Relaxed structures from a DFT study of an adatom of Ge on free-standing monolayer 2H-MoSe2

They can include metastable forms and reference structures, such as a clean host or a free molecule. Learned potentials proposed many of the starting structures, and made any amorphous part.

A slab (GeMo36Se72, charge +2), relaxed in r2SCAN+rVV10:
109
Lattice="19.822 0 0 -9.911 17.1663 0 0 0 19" pbc="T T F"
Se 9.911 1.909 7.049
Se 8.261 4.768 7.046
Se 11.562 4.768 7.046
Se 6.61 7.627 7.049
Se 9.911 7.628 7.046
Se 13.212 7.628 7.049
Se 3.303 1.906 7.105
Se 6.604 1.911 7.067
Se 13.218 1.911 7.066
Se 16.521 1.907 7.106
Se -1.656 4.742 7.098
Se 1.657 4.743 7.098
Se 4.958 4.763 7.067
Se 14.865 4.763 7.067
Se -3.305 7.623 7.057
Se 0 7.609 7.069
Se 3.306 7.623 7.057
Se -4.961 10.491 7.056
Se -1.655 10.488 7.054
Se 1.655 10.488 7.054
Se 4.961 10.492 7.057
Se 8.265 10.491 7.066
Se 11.558 10.491 7.066
Se -6.631 13.361 7.098
Se -3.32 13.361 7.068
Se 0 13.355 7.054
Se 3.32 13.361 7.069
Se 6.631 13.359 7.097
Se 9.91 13.352 7.104
Se -4.975 16.229 7.097
Se -1.656 16.216 7.057
Se 1.656 16.216 7.057
Se 4.976 16.228 7.099
Se 0 1.874 7.196
Se -8.289 16.229 7.194
Se 8.289 16.229 7.195
Mo 6.618 0.007 8.73
Mo 9.911 0.004 8.712
Mo 13.204 0.007 8.731
Mo 4.969 2.868 8.746
Mo 8.265 2.866 8.712
Mo 11.558 2.866 8.712
Mo 14.853 2.868 8.746
Mo 0 5.71 8.746
Mo 3.316 5.727 8.731
Mo 6.616 5.723 8.712
Mo 9.911 5.721 8.705
Mo 13.207 5.723 8.712
Mo 16.507 5.727 8.731
Mo -1.655 8.579 8.716
Mo 1.655 8.579 8.716
Mo 4.96 8.58 8.712
Mo 8.262 8.575 8.712
Mo 11.56 8.575 8.712
Mo 14.863 8.581 8.712
Mo -3.308 11.443 8.716
Mo 0 11.444 8.711
Mo 3.308 11.443 8.716
Mo 6.609 11.431 8.731
Mo 9.911 11.428 8.746
Mo 13.213 11.431 8.73
Mo -4.965 14.31 8.745
Mo -1.653 14.309 8.716
Mo 1.653 14.309 8.716
Mo 4.965 14.31 8.746
Mo 3.324 0.038 8.791
Mo 16.498 0.037 8.791
Mo 1.695 2.86 8.791
Mo 18.127 2.86 8.793
Mo 8.281 14.268 8.791
Mo 11.54 14.268 8.791
Mo 0.001 0 8.894
Se 6.638 1.916 10.389
Se 9.911 1.911 10.372
Se 13.184 1.916 10.389
Se -1.679 4.809 10.411
Se 1.679 4.809 10.411
Se 4.98 4.789 10.389
Se 8.268 4.772 10.371
Se 11.555 4.773 10.371
Se 14.843 4.789 10.389
Se -3.311 7.641 10.379
Se 0 7.639 10.382
Se 3.311 7.642 10.379
Se 6.612 7.626 10.372
Se 9.911 7.619 10.37
Se 13.211 7.627 10.372
Se -4.948 10.478 10.379
Se -1.65 10.491 10.371
Se 1.65 10.491 10.371
Se 4.949 10.477 10.379
Se 8.253 10.459 10.389
Se 11.57 10.459 10.389
Se -6.586 13.309 10.409
Se -3.296 13.346 10.381
Se 0 13.35 10.371
Se 3.295 13.346 10.382
Se 6.586 13.307 10.411
Se 9.911 13.284 10.45
Se -4.908 16.215 10.41
Se -1.638 16.212 10.379
Se 1.637 16.212 10.379
Se 4.908 16.215 10.409
Se 3.363 1.94 10.451
Se 16.459 1.941 10.451
Se 0 2.046 10.49
Se -8.137 16.142 10.488
Se 8.139 16.142 10.487
Ge 19.821 -0.001 11.954

A slab (GeMo36Se72, net moment 2 μB), relaxed in r2SCAN+rVV10:
109
Lattice="19.822 0 0 -9.911 17.1663 0 0 0 19" pbc="T T F"
Se -0.003 1.917 6.643
Se 3.307 1.917 6.643
Se -6.6 13.344 6.643
Se 9.904 13.344 6.643
Se -4.946 16.21 6.643
Se 8.249 16.21 6.643
Se 6.608 1.907 6.654
Se 9.912 1.907 6.653
Se 13.214 1.907 6.653
Se 16.518 1.907 6.654
Se -1.652 4.771 6.654
Se 1.652 4.768 6.657
Se 4.956 4.771 6.654
Se 8.259 4.769 6.653
Se 11.563 4.768 6.653
Se 14.867 4.769 6.653
Se -3.303 7.63 6.655
Se 0.001 7.63 6.657
Se 3.303 7.63 6.657
Se 6.606 7.63 6.656
Se 9.911 7.629 6.653
Se 13.215 7.629 6.653
Se -4.953 10.488 6.653
Se -1.651 10.49 6.656
Se 1.652 10.49 6.658
Se 4.955 10.49 6.657
Se 8.257 10.488 6.654
Se 11.563 10.49 6.654
Se -3.303 13.351 6.657
Se 0 13.351 6.656
Se 3.304 13.351 6.657
Se 6.607 13.351 6.657
Se -8.259 16.212 6.667
Se -1.649 16.211 6.653
Se 1.652 16.211 6.655
Se 4.953 16.211 6.654
Mo 3.333 0.017 8.298
Mo 9.912 0 8.311
Mo 13.214 0 8.311
Mo 19.793 0.017 8.297
Mo -1.65 2.864 8.309
Mo 1.652 2.855 8.31
Mo 4.954 2.864 8.309
Mo 8.26 2.862 8.31
Mo 11.563 2.861 8.31
Mo 14.865 2.862 8.31
Mo -3.304 5.722 8.311
Mo -0.001 5.722 8.313
Mo 3.305 5.722 8.313
Mo 6.608 5.722 8.312
Mo 9.911 5.722 8.31
Mo 13.215 5.722 8.31
Mo -4.956 8.582 8.311
Mo -1.651 8.583 8.314
Mo 1.652 8.582 8.315
Mo 4.955 8.583 8.314
Mo 8.259 8.582 8.312
Mo 11.563 8.581 8.31
Mo -6.604 11.444 8.309
Mo -3.304 11.443 8.313
Mo 0 11.444 8.314
Mo 3.304 11.444 8.315
Mo 6.608 11.443 8.313
Mo 9.908 11.444 8.309
Mo -4.961 14.308 8.309
Mo -1.651 14.306 8.313
Mo 1.652 14.305 8.314
Mo 4.955 14.306 8.313
Mo 8.264 14.308 8.31
Mo 11.563 14.271 8.298
Mo -3.302 17.163 8.309
Mo 6.605 17.163 8.309
Se -8.259 16.212 9.931
Se -0.004 1.907 9.97
Se 3.308 1.907 9.97
Se 6.608 1.908 9.966
Se 9.911 1.908 9.968
Se 13.215 1.908 9.968
Se 16.517 1.908 9.966
Se -1.653 4.769 9.969
Se 1.652 4.764 9.968
Se 4.957 4.768 9.969
Se 8.26 4.768 9.968
Se 11.563 4.768 9.967
Se 14.866 4.768 9.968
Se -3.304 7.629 9.969
Se 0 7.628 9.971
Se 3.304 7.628 9.972
Se 6.608 7.629 9.97
Se 9.912 7.629 9.968
Se 13.214 7.629 9.968
Se -4.956 10.489 9.969
Se -1.653 10.491 9.971
Se 1.652 10.49 9.972
Se 4.956 10.491 9.972
Se 8.26 10.489 9.97
Se 11.563 10.489 9.966
Se -6.609 13.348 9.97
Se 9.913 13.348 9.97
Se -3.307 13.353 9.967
Se 0 13.352 9.971
Se 3.304 13.352 9.971
Se 6.611 13.354 9.968
Se -4.953 16.216 9.97
Se -1.651 16.213 9.969
Se 1.652 16.213 9.969
Se 4.955 16.213 9.969
Se 8.257 16.216 9.97
Ge -8.268 16.216 12.357

A slab (GeMo36Se72), relaxed in r2SCAN+rVV10:
109
Lattice="19.822 0 0 -9.911 17.1663 0 0 0 19" pbc="T T F"
Se 0.005 1.906 6.948
Se 3.319 1.915 6.869
Se 6.611 1.907 6.894
Se 9.916 1.907 6.894
Se 13.22 1.909 6.901
Se 16.526 1.908 6.913
Se -1.656 4.76 6.917
Se 1.653 4.766 6.908
Se 4.958 4.771 6.894
Se 8.264 4.771 6.891
Se 11.568 4.77 6.897
Se 14.87 4.768 6.908
Se -3.302 7.628 6.91
Se -0.002 7.62 6.913
Se 3.303 7.632 6.897
Se 6.61 7.633 6.894
Se 9.915 7.632 6.897
Se 13.217 7.63 6.904
Se -4.955 10.492 6.91
Se -1.654 10.489 6.908
Se 1.649 10.489 6.902
Se 4.957 10.493 6.898
Se 8.264 10.494 6.901
Se 11.565 10.493 6.908
Se -0.002 13.35 6.903
Se -6.616 13.352 6.917
Se -3.312 13.354 6.913
Se 3.304 13.351 6.899
Se 6.612 13.353 6.902
Se 9.916 13.357 6.913
Se -8.258 16.217 6.948
Se -4.956 16.213 6.908
Se -1.65 16.21 6.898
Se 1.655 16.212 6.898
Se 4.959 16.215 6.902
Se 8.266 16.216 6.901
Mo 8.265 2.864 8.548
Mo 6.614 5.724 8.548
Mo 6.616 0.003 8.555
Mo 9.913 0 8.553
Mo 13.216 0.001 8.557
Mo 3.322 0.061 8.558
Mo 1.714 2.845 8.558
Mo 4.955 2.86 8.551
Mo 11.565 2.861 8.554
Mo 14.865 2.86 8.566
Mo 18.15 2.866 8.583
Mo -3.305 5.724 8.57
Mo -0.005 5.712 8.572
Mo 3.311 5.727 8.555
Mo 9.913 5.723 8.552
Mo 13.215 5.722 8.56
Mo -4.956 8.582 8.565
Mo -1.651 8.582 8.567
Mo 1.655 8.582 8.561
Mo 4.957 8.584 8.553
Mo 8.261 8.584 8.554
Mo 11.563 8.582 8.56
Mo -6.606 11.441 8.57
Mo -3.304 11.444 8.567
Mo 0 11.443 8.562
Mo 3.304 11.444 8.556
Mo 6.609 11.443 8.557
Mo 9.91 11.443 8.567
Mo -4.967 14.305 8.572
Mo -1.651 14.307 8.561
Mo 1.653 14.304 8.556
Mo 4.955 14.305 8.557
Mo 8.255 14.311 8.565
Mo 11.557 14.284 8.583
Mo 9.88 17.148 8.593
Mo 6.611 17.159 8.565
Se 6.615 1.913 10.209
Se 9.911 1.909 10.209
Se 13.209 1.905 10.216
Se 16.504 1.9 10.232
Se -1.662 4.779 10.235
Se 1.672 4.764 10.212
Se 4.965 4.771 10.209
Se 8.262 4.769 10.207
Se 11.56 4.768 10.213
Se 14.86 4.769 10.223
Se -3.305 7.633 10.225
Se 0.005 7.627 10.222
Se 3.31 7.631 10.215
Se 6.609 7.628 10.209
Se 9.909 7.626 10.213
Se 13.212 7.627 10.219
Se -4.953 10.486 10.225
Se -1.649 10.491 10.223
Se 1.655 10.491 10.216
Se 4.956 10.49 10.212
Se 8.255 10.485 10.216
Se 11.561 10.484 10.223
Se -6.603 13.336 10.235
Se 6.601 13.348 10.219
Se 9.898 13.342 10.232
Se -3.303 13.356 10.222
Se 0.002 13.353 10.217
Se 3.303 13.351 10.213
Se -4.949 16.231 10.213
Se -1.647 16.216 10.215
Se 1.652 16.213 10.212
Se 4.95 16.208 10.219
Se 8.24 16.201 10.242
Se 0.03 1.924 10.268
Se 3.316 1.914 10.255
Se -8.23 16.23 10.268
Ge 0.786 0.454 12.131

A slab (GeMo36Se72, charge +1, net moment 1 μB), relaxed in r2SCAN+rVV10:
109
Lattice="19.822 0 0 -9.911 17.1663 0 0 0 19" pbc="T T F"
Se -0.005 1.897 6.904
Se 3.309 1.902 6.904
Se 6.613 1.91 6.893
Se 9.915 1.909 6.887
Se 13.215 1.909 6.885
Se 16.517 1.908 6.89
Se -1.653 4.767 6.888
Se 1.652 4.759 6.895
Se 4.959 4.768 6.89
Se 8.263 4.769 6.888
Se 11.564 4.768 6.887
Se 14.865 4.768 6.886
Se -3.306 7.63 6.89
Se -0.002 7.629 6.889
Se 3.304 7.627 6.888
Se 6.61 7.629 6.888
Se 9.914 7.628 6.891
Se 13.214 7.628 6.894
Se -4.968 10.491 6.908
Se -1.661 10.495 6.897
Se 1.65 10.491 6.889
Se 4.958 10.491 6.887
Se 8.265 10.49 6.893
Se 11.568 10.487 6.903
Se -6.61 13.353 6.949
Se -3.305 13.357 6.906
Se 0.001 13.353 6.89
Se 3.304 13.352 6.886
Se 6.611 13.355 6.891
Se 9.923 13.357 6.911
Se -8.258 16.209 6.947
Se -4.945 16.217 6.898
Se -1.647 16.215 6.893
Se 1.654 16.214 6.886
Se 4.956 16.215 6.887
Se 8.26 16.218 6.899
Mo 9.917 0.004 8.547
Mo 13.215 0.002 8.544
Mo 8.266 2.864 8.548
Mo 11.565 2.862 8.545
Mo 14.864 2.862 8.545
Mo -0.002 5.72 8.547
Mo 3.306 5.72 8.548
Mo 6.611 5.722 8.547
Mo 9.914 5.72 8.547
Mo 13.215 5.719 8.548
Mo 16.516 5.721 8.546
Mo -1.654 8.582 8.549
Mo 1.651 8.582 8.546
Mo 4.957 8.582 8.545
Mo 8.261 8.58 8.548
Mo 0 11.446 8.549
Mo 3.304 11.445 8.545
Mo 6.609 11.445 8.547
Mo 1.654 14.307 8.546
Mo 4.954 14.308 8.546
Mo 3.342 0.002 8.572
Mo 6.619 0.006 8.557
Mo 16.512 0.002 8.553
Mo 19.793 0.004 8.577
Mo 1.651 2.852 8.559
Mo 4.964 2.866 8.553
Mo 18.165 2.864 8.552
Mo 11.561 8.576 8.557
Mo 14.867 8.576 8.556
Mo -3.312 11.447 8.563
Mo 9.914 11.439 8.559
Mo 13.203 11.417 8.581
Mo -4.934 14.336 8.573
Mo -1.643 14.309 8.554
Mo 8.256 14.31 8.557
Mo 11.545 14.295 8.597
Se -0.016 1.927 10.219
Se 3.32 1.924 10.217
Se 6.621 1.919 10.211
Se 9.918 1.91 10.205
Se 13.214 1.908 10.204
Se 16.509 1.913 10.208
Se -1.656 4.774 10.206
Se 1.652 4.77 10.207
Se 4.961 4.776 10.208
Se 8.263 4.77 10.205
Se 11.564 4.765 10.205
Se 14.866 4.767 10.205
Se -3.3 7.622 10.208
Se 0.001 7.629 10.205
Se 3.305 7.63 10.203
Se 6.607 7.629 10.204
Se 9.906 7.62 10.209
Se 13.215 7.617 10.212
Se -4.947 10.467 10.223
Se -1.649 10.489 10.21
Se 1.654 10.49 10.204
Se 4.955 10.49 10.203
Se 8.252 10.482 10.209
Se 11.547 10.464 10.228
Se -6.561 13.344 10.24
Se 6.597 13.35 10.207
Se 9.875 13.332 10.229
Se -3.28 13.357 10.219
Se 0.01 13.352 10.208
Se 3.304 13.351 10.203
Se -4.921 16.233 10.236
Se -1.634 16.219 10.211
Se 1.656 16.214 10.204
Se 4.946 16.213 10.205
Se 8.228 16.214 10.225
Se -8.244 16.256 10.237
Ge -7.646 14.662 12.115

A slab (GeMo36Se72, charge +2), relaxed in HSE06:
109
Lattice="19.6876 0 0 -9.8438 17.05 0 0 0 19" pbc="T T F"
Se 9.843 1.896 7.044
Se 8.203 4.736 7.041
Se 11.483 4.736 7.041
Se 6.563 7.576 7.044
Se 9.843 7.577 7.041
Se 13.123 7.576 7.044
Se 3.277 1.892 7.102
Se 6.557 1.897 7.062
Se 13.129 1.897 7.063
Se 16.409 1.892 7.103
Se -1.646 4.709 7.095
Se 1.644 4.709 7.095
Se 4.922 4.73 7.062
Se 14.765 4.73 7.063
Se -3.283 7.571 7.052
Se -0.001 7.556 7.065
Se 3.281 7.571 7.052
Se -4.928 10.421 7.052
Se -1.645 10.417 7.05
Se 1.643 10.417 7.05
Se 4.927 10.421 7.052
Se 8.207 10.421 7.063
Se 11.478 10.421 7.063
Se -6.589 13.27 7.095
Se -3.3 13.271 7.065
Se -0.001 13.264 7.05
Se 3.299 13.271 7.065
Se 6.587 13.27 7.095
Se 9.843 13.264 7.103
Se -4.944 16.119 7.095
Se -1.646 16.106 7.052
Se 1.645 16.106 7.052
Se 4.943 16.119 7.096
Se -0.001 1.857 7.198
Se -8.237 16.12 7.198
Se 8.235 16.121 7.198
Mo 6.572 0.006 8.719
Mo 9.843 0.003 8.699
Mo 13.114 0.006 8.719
Mo 4.934 2.848 8.735
Mo 8.207 2.846 8.699
Mo 11.479 2.846 8.7
Mo 14.752 2.849 8.735
Mo -0.001 5.67 8.736
Mo 3.291 5.688 8.719
Mo 6.569 5.684 8.699
Mo 9.843 5.683 8.692
Mo 13.117 5.685 8.7
Mo 16.395 5.689 8.719
Mo -1.644 8.521 8.704
Mo 1.643 8.521 8.704
Mo 4.924 8.523 8.699
Mo 8.204 8.517 8.7
Mo 11.482 8.518 8.7
Mo 14.762 8.523 8.7
Mo -3.286 11.365 8.704
Mo -0.001 11.366 8.698
Mo 3.285 11.365 8.704
Mo 6.562 11.354 8.719
Mo 9.843 11.351 8.735
Mo 13.124 11.354 8.719
Mo -4.934 14.214 8.736
Mo -1.643 14.212 8.704
Mo 1.641 14.212 8.704
Mo 4.932 14.214 8.736
Mo 3.301 0.037 8.783
Mo 16.385 0.036 8.784
Mo 1.683 2.841 8.783
Mo 18.004 2.841 8.784
Mo 8.224 14.171 8.784
Mo 11.462 14.171 8.784
Mo -0.001 -0.001 8.893
Se 8.211 4.74 10.349
Se 11.475 4.74 10.349
Se 9.843 7.567 10.349
Se 3.342 1.929 10.434
Se 6.593 1.903 10.369
Se 9.843 1.898 10.351
Se 13.093 1.903 10.369
Se 16.345 1.929 10.435
Se -1.669 4.778 10.393
Se 1.667 4.778 10.393
Se 4.945 4.758 10.369
Se 14.741 4.758 10.369
Se -3.289 7.591 10.359
Se -0.001 7.589 10.362
Se 3.288 7.591 10.359
Se 6.565 7.575 10.351
Se 13.121 7.575 10.351
Se -4.914 10.406 10.359
Se -1.64 10.42 10.351
Se 1.638 10.42 10.351
Se 4.913 10.406 10.359
Se 8.195 10.387 10.369
Se 11.491 10.387 10.369
Se -6.54 13.216 10.393
Se 6.538 13.215 10.393
Se 9.843 13.19 10.434
Se -3.272 13.255 10.362
Se -0.001 13.259 10.351
Se 3.27 13.255 10.363
Se -4.872 16.105 10.393
Se -1.626 16.102 10.359
Se 1.624 16.102 10.359
Se 4.871 16.104 10.393
Se 0 2.035 10.473
Se -8.081 16.032 10.473
Se 8.08 16.032 10.474
Ge 0 0 11.959

A slab (GeMo36Se72, charge +1, net moment 1 μB), relaxed in HSE06:
109
Lattice="19.6876 0 0 -9.8438 17.05 0 0 0 19" pbc="T T F"
Se -0.006 1.88 6.893
Se 3.282 1.887 6.887
Se 6.564 1.896 6.867
Se 9.847 1.896 6.857
Se 13.128 1.896 6.861
Se 16.407 1.894 6.875
Se -1.643 4.732 6.874
Se 1.637 4.723 6.878
Se 4.921 4.735 6.864
Se 8.205 4.738 6.858
Se 11.487 4.737 6.86
Se 14.766 4.736 6.867
Se -3.285 7.578 6.873
Se -0.006 7.574 6.87
Se 3.278 7.574 6.864
Se 6.564 7.578 6.861
Se 9.847 7.579 6.866
Se 13.125 7.579 6.875
Se -4.937 10.421 6.892
Se -1.653 10.422 6.877
Se 1.636 10.418 6.864
Se 4.924 10.42 6.862
Se 8.21 10.421 6.872
Se 11.489 10.419 6.887
Se -6.568 13.262 6.933
Se -3.287 13.266 6.886
Se -0.001 13.26 6.864
Se 3.283 13.262 6.861
Se 6.568 13.266 6.872
Se 9.855 13.268 6.897
Se -8.205 16.098 6.933
Se -4.917 16.106 6.881
Se -1.639 16.104 6.867
Se 1.643 16.103 6.859
Se 4.925 16.105 6.867
Se 8.206 16.107 6.888
Mo 6.573 0.006 8.526
Mo 9.849 0.003 8.511
Mo 13.124 0.002 8.512
Mo 16.399 0.001 8.531
Mo 1.639 2.832 8.538
Mo 4.928 2.847 8.523
Mo 8.209 2.844 8.511
Mo 11.486 2.842 8.51
Mo 14.763 2.842 8.519
Mo 18.041 2.844 8.533
Mo -0.003 5.681 8.524
Mo 3.282 5.681 8.518
Mo 6.564 5.684 8.511
Mo 9.845 5.682 8.512
Mo 13.124 5.681 8.519
Mo 16.403 5.682 8.523
Mo -1.644 8.523 8.524
Mo 1.638 8.524 8.515
Mo 4.922 8.524 8.512
Mo 8.203 8.521 8.516
Mo 11.481 8.518 8.53
Mo 14.766 8.519 8.532
Mo -3.291 11.37 8.537
Mo -0.002 11.368 8.518
Mo 3.28 11.367 8.512
Mo 6.563 11.367 8.518
Mo 9.844 11.361 8.536
Mo -4.902 14.238 8.55
Mo -1.633 14.211 8.523
Mo 1.642 14.209 8.511
Mo 4.92 14.21 8.517
Mo 8.199 14.211 8.536
Mo 3.316 0.002 8.551
Mo 19.66 0.001 8.561
Mo 13.112 11.341 8.56
Mo 11.467 14.199 8.576
Se -0.016 1.914 10.194
Se 3.3 1.914 10.186
Se 6.578 1.907 10.171
Se 9.849 1.897 10.162
Se 13.12 1.894 10.165
Se 16.393 1.899 10.179
Se -1.646 4.743 10.178
Se 1.642 4.74 10.176
Se 4.928 4.745 10.169
Se 8.205 4.737 10.162
Se 11.482 4.732 10.165
Se 14.761 4.734 10.172
Se -3.278 7.57 10.178
Se 0.001 7.579 10.171
Se 3.281 7.579 10.165
Se 6.56 7.576 10.164
Se 9.835 7.565 10.171
Se 13.123 7.564 10.178
Se -4.913 10.395 10.193
Se -1.637 10.418 10.175
Se 1.642 10.419 10.165
Se 4.918 10.417 10.164
Se 8.192 10.408 10.174
Se 11.466 10.39 10.197
Se 9.808 13.24 10.201
Se -6.52 13.257 10.208
Se -3.255 13.267 10.185
Se 0.011 13.262 10.169
Se 3.278 13.26 10.164
Se 6.547 13.256 10.175
Se -8.186 16.142 10.21
Se -4.885 16.124 10.203
Se -1.622 16.11 10.17
Se 1.642 16.104 10.162
Se 4.907 16.102 10.171
Se 8.169 16.101 10.198
Ge -7.551 14.581 12.143

A slab (GeMo36Se72, net moment 2 μB), relaxed in HSE06:
109
Lattice="19.6876 0 0 -9.8438 17.05 0 0 0 19" pbc="T T F"
Se -0.002 1.902 6.633
Se 3.284 1.902 6.634
Se 6.563 1.894 6.641
Se 9.844 1.894 6.639
Se 13.125 1.894 6.639
Se 16.407 1.894 6.64
Se -1.641 4.738 6.64
Se 1.641 4.735 6.643
Se 4.923 4.738 6.64
Se 8.203 4.736 6.639
Se 11.485 4.736 6.639
Se 14.766 4.736 6.639
Se -3.28 7.578 6.64
Se 0 7.578 6.642
Se 3.281 7.578 6.642
Se 6.562 7.578 6.64
Se 9.844 7.577 6.639
Se 13.126 7.578 6.639
Se -4.92 10.418 6.64
Se -1.64 10.42 6.642
Se 1.641 10.419 6.642
Se 4.921 10.419 6.642
Se 8.201 10.417 6.64
Se 11.484 10.419 6.64
Se -6.557 13.255 6.634
Se -3.282 13.262 6.644
Se 0 13.261 6.642
Se 3.281 13.26 6.642
Se 6.563 13.261 6.643
Se 9.839 13.254 6.633
Se -4.914 16.101 6.634
Se -1.638 16.102 6.64
Se 1.641 16.102 6.641
Se 4.92 16.102 6.64
Se 8.196 16.101 6.633
Se -8.203 16.102 6.657
Mo 3.307 0.015 8.284
Mo 9.845 0 8.29
Mo 13.125 0 8.29
Mo 19.662 0.014 8.283
Mo -1.639 2.844 8.289
Mo 1.641 2.836 8.291
Mo 4.921 2.844 8.29
Mo 8.205 2.842 8.289
Mo 11.485 2.841 8.288
Mo 14.765 2.842 8.289
Mo -3.282 5.683 8.29
Mo -0.001 5.683 8.291
Mo 3.283 5.683 8.291
Mo 6.564 5.683 8.29
Mo 9.844 5.683 8.288
Mo 13.125 5.683 8.288
Mo -4.922 8.524 8.29
Mo -1.64 8.525 8.291
Mo 1.641 8.524 8.292
Mo 4.922 8.525 8.291
Mo 8.203 8.524 8.29
Mo 11.484 8.523 8.289
Mo -6.56 11.366 8.29
Mo -3.282 11.366 8.292
Mo 0 11.367 8.292
Mo 3.282 11.367 8.292
Mo 6.563 11.365 8.291
Mo 9.84 11.365 8.289
Mo -4.927 14.211 8.291
Mo -1.64 14.209 8.292
Mo 1.641 14.208 8.292
Mo 4.921 14.209 8.291
Mo 8.207 14.21 8.291
Mo 11.484 14.178 8.284
Mo -3.279 17.047 8.29
Mo 6.561 17.047 8.289
Se -0.004 1.896 9.944
Se 3.286 1.896 9.945
Se 6.565 1.895 9.939
Se 9.845 1.895 9.939
Se 13.125 1.895 9.939
Se 16.405 1.895 9.938
Se -1.642 4.737 9.941
Se 1.641 4.733 9.94
Se 4.924 4.737 9.941
Se 8.204 4.736 9.939
Se 11.485 4.736 9.938
Se 14.765 4.736 9.939
Se -3.282 7.577 9.94
Se 0 7.577 9.942
Se 3.281 7.577 9.942
Se 6.563 7.577 9.94
Se 9.844 7.577 9.939
Se 13.125 7.577 9.939
Se -4.922 10.417 9.941
Se -1.641 10.419 9.942
Se 1.641 10.419 9.942
Se 4.922 10.419 9.942
Se 8.203 10.417 9.941
Se 11.484 10.417 9.939
Se -6.563 13.256 9.944
Se -3.283 13.263 9.94
Se 0 13.261 9.942
Se 3.282 13.261 9.942
Se 6.565 13.262 9.94
Se 9.844 13.256 9.944
Se -8.204 16.103 9.913
Se -4.918 16.105 9.944
Se -1.639 16.104 9.941
Se 1.641 16.103 9.94
Se 4.921 16.103 9.941
Se 8.2 16.105 9.944
Ge -8.218 16.122 12.367

A slab (GeMo36Se72, charge -1, net moment 1 μB), relaxed in r2SCAN+rVV10:
109
Lattice="19.822 0 0 -9.911 17.1663 0 0 0 19" pbc="T T F"
Se -0.002 1.917 6.646
Se 3.308 1.916 6.646
Se -6.599 13.344 6.646
Se 9.906 13.345 6.646
Se -4.945 16.211 6.645
Se 8.252 16.21 6.646
Se 6.61 1.908 6.656
Se 9.912 1.907 6.654
Se 13.216 1.907 6.655
Se 16.52 1.908 6.655
Se -1.651 4.771 6.656
Se 1.654 4.768 6.659
Se 4.957 4.771 6.656
Se 8.26 4.768 6.654
Se 11.565 4.769 6.655
Se 14.868 4.769 6.654
Se -3.3 7.63 6.656
Se 0.001 7.63 6.658
Se 3.304 7.629 6.658
Se 6.608 7.63 6.657
Se 9.912 7.63 6.655
Se 13.217 7.629 6.654
Se -4.952 10.489 6.656
Se -1.65 10.49 6.658
Se 1.653 10.491 6.659
Se 4.955 10.491 6.658
Se 8.258 10.488 6.656
Se 11.565 10.49 6.655
Se -3.302 13.352 6.659
Se 0.001 13.351 6.658
Se 3.304 13.35 6.658
Se 6.61 13.352 6.659
Se -8.257 16.213 6.674
Se -1.648 16.211 6.656
Se 1.654 16.212 6.657
Se 4.954 16.212 6.656
Mo 3.338 0.019 8.301
Mo 9.914 0.002 8.311
Mo 13.215 0.001 8.31
Mo 16.52 -0.001 8.309
Mo 19.792 0.019 8.3
Mo -1.649 2.863 8.309
Mo 1.654 2.855 8.31
Mo 4.956 2.862 8.309
Mo 8.262 2.862 8.309
Mo 11.564 2.86 8.309
Mo 14.867 2.862 8.309
Mo -3.304 5.724 8.311
Mo 0.001 5.723 8.312
Mo 3.305 5.722 8.312
Mo 6.611 5.722 8.311
Mo 9.911 5.722 8.309
Mo 13.217 5.722 8.309
Mo -4.954 8.581 8.311
Mo -1.65 8.583 8.313
Mo 1.653 8.582 8.313
Mo 4.956 8.583 8.313
Mo 8.261 8.582 8.31
Mo 11.565 8.582 8.309
Mo -6.604 11.444 8.309
Mo -3.302 11.444 8.312
Mo 0 11.445 8.313
Mo 3.305 11.444 8.313
Mo 6.608 11.444 8.312
Mo 9.911 11.445 8.309
Mo -4.959 14.309 8.31
Mo -1.65 14.305 8.312
Mo 1.653 14.305 8.313
Mo 4.956 14.304 8.312
Mo 8.267 14.309 8.31
Mo 11.565 14.269 8.3
Mo -3.302 17.165 8.309
Se -8.257 16.213 9.925
Se -0.003 1.909 9.969
Se 3.309 1.909 9.969
Se 6.611 1.909 9.964
Se 9.912 1.909 9.965
Se 13.216 1.908 9.965
Se 16.519 1.909 9.963
Se -1.652 4.768 9.966
Se 1.654 4.764 9.965
Se 4.958 4.769 9.966
Se 8.261 4.767 9.965
Se 11.565 4.769 9.964
Se 14.867 4.769 9.965
Se -3.302 7.629 9.967
Se 0.001 7.629 9.968
Se 3.305 7.628 9.968
Se 6.61 7.629 9.966
Se 9.913 7.629 9.965
Se 13.216 7.628 9.965
Se -4.955 10.489 9.966
Se -1.651 10.49 9.968
Se 1.653 10.491 9.968
Se 4.957 10.491 9.968
Se 8.261 10.489 9.965
Se 11.565 10.489 9.963
Se -6.606 13.346 9.969
Se 9.913 13.347 9.968
Se -3.305 13.354 9.965
Se 0 13.352 9.968
Se 3.305 13.351 9.968
Se 6.613 13.354 9.965
Se -4.951 16.215 9.97
Se -1.649 16.213 9.966
Se 1.654 16.214 9.966
Se 4.956 16.214 9.965
Se 8.257 16.215 9.968
Ge -8.236 16.221 12.355
